Relaxed structures from a DFT study of the reaction CH3* + H* → CH4(g) (recombinative desorption) at the two atoms of one dimer (Ge-CH3 and Ge-H) on otherwise Cl-covered Ge(001)-2×1

They can include metastable forms and reference structures, such as a clean host or a free molecule. Learned potentials proposed many of the starting structures, and made any amorphous part.

A slab (CCl14Ge112H36), relaxed in r2SCAN+rVV10 with the first 64 atoms held:
163
Lattice="16.001 0 0 0 16.001 0 0 0 25" pbc="T T F"
H 2 0.829 6
H 6 0.829 6
H 10.001 0.829 6
H 14.001 0.829 6
H 2 3.171 6
H 6 3.171 6
H 10.001 3.171 6
H 14.001 3.171 6
H 2 4.829 6
H 6 4.829 6
H 10.001 4.829 6
H 14.001 4.829 6
H 2 7.171 6
H 6 7.171 6
H 10.001 7.171 6
H 14.001 7.171 6
H 2 8.83 6
H 6 8.83 6
H 10.001 8.83 6
H 14.001 8.83 6
H 2 11.172 6
H 6 11.172 6
H 10.001 11.172 6
H 14.001 11.172 6
H 2 12.83 6
H 6 12.83 6
H 10.001 12.83 6
H 14.001 12.83 6
H 2 15.172 6
H 6 15.172 6
H 10.001 15.172 6
H 14.001 15.172 6
Ge 2 2 7
Ge 6 2 7
Ge 10.001 2 7
Ge 14.001 2 7
Ge 2 6 7
Ge 6 6 7
Ge 10.001 6 7
Ge 14.001 6 7
Ge 2 10.001 7
Ge 6 10.001 7
Ge 10.001 10.001 7
Ge 14.001 10.001 7
Ge 2 14.001 7
Ge 6 14.001 7
Ge 10.001 14.001 7
Ge 14.001 14.001 7
Ge 0 2 8.414
Ge 4 2 8.414
Ge 8.001 2 8.414
Ge 12.001 2 8.414
Ge 0 6 8.414
Ge 4 6 8.414
Ge 8.001 6 8.414
Ge 12.001 6 8.414
Ge 0 10.001 8.414
Ge 4 10.001 8.414
Ge 8.001 10.001 8.414
Ge 12.001 10.001 8.414
Ge 0 14.001 8.414
Ge 4 14.001 8.414
Ge 8.001 14.001 8.414
Ge 12.001 14.001 8.414
Ge 4.028 0 9.822
Ge 7.975 0 9.824
Ge 12.027 0 9.824
Ge 15.973 0 9.823
Ge 4.03 4.001 9.825
Ge 7.974 4 9.822
Ge 12.026 4 9.823
Ge 15.97 4.002 9.825
Ge 4.029 8 9.821
Ge 7.972 8.001 9.819
Ge 12.029 8 9.819
Ge 15.973 8.001 9.821
Ge 4.03 12 9.825
Ge 7.974 12.002 9.822
Ge 12.026 12.001 9.823
Ge 15.97 12 9.825
Ge 10.001 8 11.148
Ge 2 0 11.159
Ge 10.001 0 11.166
Ge 2 3.999 11.158
Ge 9.999 4.001 11.162
Ge 2 8.001 11.155
Ge 2 12.002 11.158
Ge 10 12 11.162
Ge 6.001 0 11.308
Ge 14 0 11.31
Ge 6.005 4.005 11.313
Ge 13.996 4.005 11.315
Ge 6 8.001 11.306
Ge 14.001 8 11.306
Ge 6.005 11.996 11.313
Ge 13.996 11.995 11.315
Ge 2 2 12.535
Ge 10.001 2.002 12.541
Ge 1.999 6.001 12.531
Ge 10 6.006 12.525
Ge 2 10 12.531
Ge 10 9.995 12.524
Ge 2 14.001 12.535
Ge 10.001 13.999 12.541
Ge 6.002 2.001 12.764
Ge 13.999 2.001 12.766
Ge 6.018 6.008 12.77
Ge 13.987 6.009 12.773
Ge 6.018 9.994 12.77
Ge 13.987 9.992 12.772
Ge 6.002 14.001 12.764
Ge 13.998 14 12.766
Ge 0.089 2 14.078
Ge 3.913 2 14.077
Ge 8.087 2.003 14.084
Ge 11.913 2.004 14.087
Ge 0.087 6 14.074
Ge 3.916 6 14.068
Ge 11.889 6.042 14.08
Ge 8.112 6.054 14.081
Ge 8.113 9.947 14.081
Ge 0.087 10 14.074
Ge 3.916 10.002 14.068
Ge 11.889 9.959 14.08
Ge 0.089 14 14.078
Ge 3.912 14.001 14.077
Ge 8.087 13.999 14.084
Ge 11.913 13.997 14.087
Ge 0.74 -0.001 15.333
Ge 3.261 0 15.333
Ge 8.739 0 15.338
Ge 11.261 0 15.339
Ge 0.741 4.001 15.331
Ge 3.263 4.003 15.328
Ge 8.737 4.025 15.303
Ge 11.258 4.023 15.311
Ge 0.741 8 15.328
Ge 3.265 8.001 15.321
Ge 0.74 11.998 15.331
Ge 3.262 11.998 15.328
Ge 8.737 11.976 15.303
Ge 11.258 11.978 15.312
Ge 8.725 8 15.445
Ge 11.231 8.001 15.387
H 11.819 8.001 16.802
Cl 8.016 4.062 17.344
Cl 11.972 4.078 17.348
Cl 4.045 8.002 17.336
C 7.982 8 17.262
Cl 15.983 8 17.346
Cl 8.017 11.936 17.343
Cl 11.971 11.924 17.349
Cl 0.001 0 17.354
Cl 3.999 0.001 17.354
Cl 8.005 0 17.362
Cl 11.993 0.001 17.363
Cl 0.009 4.002 17.355
Cl 4.004 4.011 17.35
H 7.38 7.104 17.402
H 7.365 8.886 17.396
Cl 0.01 11.998 17.356
Cl 4.003 11.991 17.35
H 8.797 8.01 17.983
